Simulation summary

Task: estimate the MACE-MPA-0 (machine-learned potential) result for Al₂IrLa(11-20) surface in R3m (8.7 Å film).
Answer: surface formation energy 1.1 J/m^2

Q: What does DFT (r2SCAN) give for Ru₅Mo₃(11-20) surface in P-6m2 (4.1 Å film)?
A: The surface formation energy is 2.9 J/m^2.

Q: What does DFT (r2SCAN) give for ZnTe(11-20) surface in P6₄22 (9.2 Å film)?
A: The surface formation energy is 0.4 J/m^2.
As measured, ZnTe (F-43m) has a surface energy of 0.56 J/m² ((110) face, fracture energy, fracture experiments).

Q: What does DFT (r2SCAN) give for GaAu₂Sb(110) surface in I-42d (8.0 Å film) (remark: doubtful: it includes the strain energy of another functional's geometry)?
A: The surface formation energy is 0.5 J/m^2.

Task: estimate the DFT (LDA) result for the (11-20) surface of Tl2GeF6 in P-3m1 (5.8 Å film) (remark: doubtful: it includes the strain energy of another functional's geometry).
Answer: surface formation energy 0.4 J/m^2

Task: estimate the DFT (r2SCAN) result for Rh₃V₂Mg(110) surface in P4/mmm (8.0 Å film).
Answer: surface formation energy 2.1 J/m^2

Q: What does hybrid DFT (HSE06) give for CuRbFCl₂(100) surface in I4/mcm (7.3 Å film) (remark: doubtful: it includes the strain energy of another functional's geometry)?
A: The surface formation energy is 0.2 J/m^2.

Q: What does r2SCAN+SOC give for AgSbSe₃(100) surface in C2/m (20.4 Å film) (remark: doubtful: it includes the strain energy of another functional's geometry)?
A: The surface formation energy is 0.3 J/m^2.

Q: What does vdW-DF2 give for the (101) surface of rutile MoO2 in P42/mnm (5.2 Å film) (remark: doubtful: it includes the strain energy of another functional's geometry)?
A: The surface formation energy is 1.1 J/m^2.

Task: estimate the hybrid DFT (HSE06) result for Hg₃Cd₂S₃Se₂(010) surface in Imm2 (4.2 Å film).
Answer: surface formation energy 0.2 J/m^2

Task: estimate the DFT (LDA) result for AlB₂P₂As(100) surface in C2 (10.3 Å film) (remark: doubtful: it includes the strain energy of another functional's geometry).
Answer: surface formation energy 1.4 J/m^2

Task: estimate the r2SCAN+SOC result for Nb₃TaC₂N₂(11-20) surface in P-6m2 (7.5 Å film) (remark: doubtful: it includes the strain energy of another functional's geometry).
Answer: surface formation energy 3.1 J/m^2

Task: estimate the DFT (r2SCAN) result for the (010) surface of Y6PdCu5 in Cmmm (14.6 Å film).
Answer: surface formation energy 1.2 J/m^2

Task: estimate the MACE-MPA-0 (machine-learned potential) result for GaNi₇P₂(100) surface in I4/mmm (5.4 Å film).
Answer: surface formation energy 1.8 J/m^2

Task: estimate the DFT (r2SCAN) result for CuDyOSe(101) surface in P4/nmm (3.5 Å film) (remark: not the ground state; doubtful: the cell isn't fully relaxed).
Answer: surface formation energy 0.6 J/m^2

Q: What does hybrid DFT (HSE06) give for V₂O₃(100) surface in C2/m (9.9 Å film) (remark: doubtful: it includes the strain energy of another functional's geometry)?
A: The surface formation energy is 1.1 J/m^2.

Q: What does r2SCAN+SOC give for Al₂GaAuLa(100) surface in Imm2 (4.3 Å film)?
A: The surface formation energy is 1.2 J/m^2.

Task: estimate the HISS result for Ag₅Zr(110) surface in P4/mmm (4.1 Å film) (remark: doubtful: it includes the strain energy of another functional's geometry).
Answer: surface formation energy 1.1 J/m^2

Q: What does CHGNet 0.3.0 (machine-learned potential) give for AgPt(110) surface in P4/nmm (3.9 Å film)?
A: The surface formation energy is 0.9 J/m^2.

Task: estimate the r2SCAN+D3(BJ)-ATM result for In₃Ti₃Sc(10-10) surface in P6₃/m (14.2 Å film) (remark: doubtful: it includes the strain energy of another functional's geometry).
Answer: surface formation energy 2.0 J/m^2

Q: What does DFT (r2SCAN) give for the (11-20) surface of BaAgBi in P-6m2 (12.2 Å film)?
A: The surface formation energy is 0.6 J/m^2.

Task: estimate the MACE-MPA-0 (machine-learned potential) result for the (100) surface of FeRh2Co in I-4m2 (7.3 Å film).
Answer: surface formation energy 2.3 J/m^2

Q: What does DFT (r2SCAN) give for VCs₂F₄(001) surface in I4/mmm (21.9 Å film) (remark: not the ground state)?
A: The surface formation energy is 0.1 J/m^2.

Task: estimate the SevenNet-0 (machine-learned potential) result for Ag₂H₂F₅(010) surface in Immm (7.2 Å film).
Answer: surface formation energy 0.1 J/m^2

Task: estimate the DFT (PBEsol) result for GaRuMg(110) surface in I4mm (11.2 Å film).
Answer: surface formation energy 1.6 J/m^2

Task: estimate the DFT (PBEsol) result for Ni₃CoFe₂(11-20) surface in P-3m1 (7.4 Å film).
Answer: surface formation energy 2.7 J/m^2

Q: What does PET-OMat-S (machine-learned potential) give for Ni₂Fe₂Mn(0001) surface in R-3m (8.0 Å film)?
A: The surface formation energy is 2.3 J/m^2.

Task: estimate the DFT (r2SCAN) result for InZnGeAs₃(010) surface in Cm (8.2 Å film).
Answer: surface formation energy 0.6 J/m^2

Task: estimate the MACE-MPA-0 (machine-learned potential) result for RhScLaSi₂(100) surface in I-4m2 (4.2 Å film).
Answer: surface formation energy 1.1 J/m^2

Task: estimate the DFT (r2SCAN) result for Ni₄Pt₄Co(100) surface in I4/mmm (4.0 Å film).
Answer: surface formation energy 2.2 J/m^2

Task: estimate the optB88-vdW result for BiRhSr(010) surface in P2₁/m (9.0 Å film) (remark: doubtful: it includes the strain energy of another functional's geometry).
Answer: surface formation energy 1.0 J/m^2

Q: What does DFT (r2SCAN) give for the (100) surface of LiSrBi in Pnma (4.0 Å film) (remark: doubtful: the cells may differ in a second way, such as a distortion that only some of them made, so their differences needn't come from the stated change)?
A: The surface formation energy is 0.6 J/m^2.